Computed values

When the (100) Al₂Zn₃Mg₂ surface [C2/m] (d_slab = 9.1 Å) is calculated with optB88-vdW, the DOS near EF (about ±0.2 eV) is 0.298 states/eV per atom. We ran HSE06 hybrid DFT on a Ga atom occupying a Zn lattice site (Ga(Zn)) in Zn₂Pt₃Mg₃ [P6₃/mcm] (site fraction 1/8) (remark: doubtful) and found that its ΔE_sub is -0.2 eV. We ran r2SCAN meta-GGA on a neutral Ni-on-Mg antisite (Ni(Mg)) in In₂NiRh₄Mg [P4/mmm] (32-atom cell, μi = μi(pure element)) and found that its defect formation enthalpy ΔHf is 1.7 eV. We ran r²SCAN+rVV10 on AlTi₃N₂ MAX phase and found that its DOS near EF (about ±0.4 eV) is 0.440 states/eV per atom. When the (100) Al₄Ni₃Ti surface [I4/mmm] (d_slab = 7.7 Å) is calculated with HSEsol, the vacuum work function is 4.5 eV. When Sn₂Hg₃CdSi₂P₈ [C2] is calculated with PBE0 (remark: doubtful: it includes the strain energy of another functional's geometry), the ΔE_mix vs. Ama2 Hg₂SnSiP₄ and Ama2 Cd₂SnSiP₄ is 0.571 meV atom⁻¹. When the (110) B2 ZnSc surface (d_slab = 7.0 Å) is calculated with r²SCAN+D3(BJ)-ATM, the vacuum work function is 4.0 eV. We ran GGA-PBEsol on a neutral O vacancy (V(O)) (site 4 of 6) in CaCO₃-IIIb (40 atoms per supercell) (remark: doubtful: this method may have relaxed the cell to another structure than the given one) and found that its computed largest eigenvalue gap in the neighborhood of the Fermi level is 3.235 eV and its computed energy separation between the highest filled and lowest empty states is 3.235 eV.